N vacancy near the pseudomorphic Al0.5Ga0.5N/GaN(0001) interface, 1.5 Å into Al0.5Ga0.5N from interface 2, N-face (000-1) GaN against Al0.5Ga0.5N, site bonded to 2 Al + 2 Ga by HSE06 (remark: one site in one model; a metastable level; this method missed its lab check) -> energy of the +2/+1 transition level relative to the valence-band edge of Al0.5Ga0.5N 0.76 eV, energy from the +2/+1 defect transition level up to the Al0.5Ga0.5N CBM 3.39 eV